r2SCAN meta-GGA run on MgMnB2O5 (P-1) finished: V/N = 9.9 Å^3/atom
r2SCAN meta-GGA run on Ba4Bi3MgO12 (Im-3m), (321) surface plane finished: surface energy per unit area = 0.90 J/m²
r²SCAN+rVV10 run on CaAs (P-62m) finished: calculated band gap = 0.05 eV
r2SCAN meta-GGA run on Zr11Sn (P63/mmc), no spin finished: crystallographic density Dx = 6.71 g/cm³, cohesive energy = 5.60 eV atom⁻¹, density of states at the Fermi level = 0.759 per eV per atom
r²SCAN+rVV10 run on Hf2Cu2In (P42/mnm) (remark: the magnetic order is undecided) finished: magnetization M = 0.08 μ_B/atom
r²SCAN+rVV10 run on sodium plumbite (P-1) finished: formation energy E_f of the most favorable swap defect between two different elements = 0.75 eV
r2SCAN meta-GGA run on Ba3GaN (Pnma) finished: enthalpy of formation = -0.43 eV atom⁻¹
r2SCAN meta-GGA run on Cu2CdSiTeS3 (Cm) finished: r2SCAN-calculated ε_inf = 7.74
r²SCAN+rVV10 run on Ba4In6O13 (Iba2) finished: rigidity modulus = 52 GPa, E-modulus = 137 GPa
HSE06 hybrid DFT run on ordered NaI0.2Cl0.8 (R-3m) finished: calculated band gap = 3.90 eV
derived from HSE06, and from the study of doping limits (r²SCAN, against HSE06's band edges) run on Li2BaSiS4 (I-42m) finished: separation of the n-type and p-type Fermi-level pinning energies = 2.66 eV
r2SCAN meta-GGA run on NdMgNi4H4 (Pmn21), (110) surface plane finished: work function φ = 3.90 eV
r²SCAN+U+rVV10 run on MnSn2O6 (Pbcn) finished: crystallographic density Dx = 6.62 g/cm³, energy relative to competing phases = 41 meV per atom
r2SCAN meta-GGA run on Ba3In2O6 (I4/mmm) finished: rigidity modulus = 42 GPa, E-modulus = 110 GPa
r2SCAN meta-GGA run on Mn5Ir2 (C2/m) (remark: the magnetic order is undecided) finished: magnetization M = 0.00 μ_B/atom
r2SCAN meta-GGA run on Bi7SnRu16O48 (Cm) finished: V/N = 12.5 Å^3/atom